Calculated properties

Formula	Symmetry	Functional	Remark	Result
Li2Ge2O5	Ccc2	r2SCAN	-	largest coupling of a longitudinal thickness vibration 4.8 %; largest longitudinal piezoelectric strain coefficient 7.3 pC/N; largest longitudinal piezoelectric stress coefficient 0.56 C/m²; largest transverse coefficient e31,f of a clamped film 0.63 C/m²; largest longitudinal piezoelectric voltage coefficient 122.8 mV m/N; largest harvesting figure e31,f²/ε 7.3 GPa
Bi$_{2}$GeWO$_{8}$	I$\bar{4}$, no. 82	r2SCAN	-	formation energy -1.8 eV per atom
ZrSe$_{3}$	Cmcm, no. 63	r²SCAN+rVV10	-	formation energy -1.2 eV per atom
TbZrSb	I4/mmm, no. 139	r²SCAN+rVV10	4f levels left out	calculated band gap 0.0 eV
CuGa$_{2}$S$_{3}$Br	Cm, no. 8	the Wannier-Mott model (on r²SCAN's masses and permittivity)	-	radius of the exciton by the Wannier-Mott model 16.6 Å; binding energy of the exciton by the Wannier-Mott model 0.075 eV
Li$_{8}$Y	I4/mmm, no. 139	r2SCAN	the magnetic order is undecided	net magnetic moment 0.0 μB per atom
Li$_{2}$MgPb	F$\bar{4}$3m, no. 216	phonons alone in PBEsol, at 300 K	-	mean free path of electrons at 300 K 15.0 nm
SrPoO$_{3}$	Pnma, no. 62	r²SCAN+rVV10	-	volume 16 Å³ per atom
LaIr$_{2}$Sn$_{2}$	I4/mmm, no. 139	LDA	-	volume 21 Å³ per atom
ErNb$_{4}$C$_{5}$	P$\bar{1}$, no. 2	r2SCAN	-	shear modulus 195 GPa; Young's modulus 472 GPa
La7RePt2	Cmc21	PBEsol	-	net magnetic moment 0.0 μB per atom
Sb$_{3}$O$_{5}$F$_{3}$	P1, no. 1	r²SCAN+D4	-	formation energy -1.8 eV per atom
Th$_{3}$Ni$_{3}$Sb$_{4}$	I$\bar{4}$3d, no. 220	r2SCAN	-	density 10.15 g/cm³; energy above competing phases -184 meV/atom; cohesive energy 5.20 eV/atom
NaNbSi2O7·3H2O	P1	HSE06	-	calculated band gap 5.2 eV
K$_{2}$B$_{6}$H$_{6}$	Fm$\bar{3}$m, no. 225	HSE06	-	calculated band gap 6.0 eV
HfSe$_{2}$	R$\bar{3}$m, no. 166	derived from a calculation of effective masses (r²SCAN on HSE06+D3's structure, without spin-orbit coupling)	-	mean hole mass within the layers in r2SCAN 0.51 mₑ
K$_{6}$CdO$_{4}$	P6$_{3}$mc, no. 186	r2SCAN	-	volume 20 Å³ per atom
PtBiSb	P2$_{1}$3, no. 198	r2SCAN	-	width of the hyperbolic range of photon energy 0.00 eV; chroma C* 2; lightness L* 82; redness a* 0.00; yellowness b* -2; least plasma energy over polarisations 2.27 eV
TlIBr2	R-3m	r²SCAN+rVV10	-	formation energy -0.5 eV per atom
Li$_{2}$CuAl	P4/nmm, no. 129	r²SCAN+rVV10	-	density 3.02 g/cm³; cohesive energy 2.93 eV/atom; states at Fermi level 0.28 per eV per atom
SrB$_{2}$H$_{6}$	R$\bar{3}$, no. 148	r2SCAN	-	net magnetic moment 0.0 μB per atom
Ca$_{4}$Ge$_{3}$Si$_{2}$O$_{14}$	P321, no. 150	HSE06, on the structure from r²SCAN, of the electrons alone, at long wavelengths	-	refractive index in HSE06 1.720; birefringence in HSE06 0.005
CuAlSi2P4	I-4	r2SCAN	-	density 3.04 g/cm³; energy above competing phases -14 meV/atom; cohesive energy 4.20 eV/atom
Sr2CoO4	I4/mmm	r2SCAN	-	density 5.54 g/cm³; energy above competing phases 10 meV/atom; cohesive energy 5.11 eV/atom; states at Fermi level 0.29 per eV per atom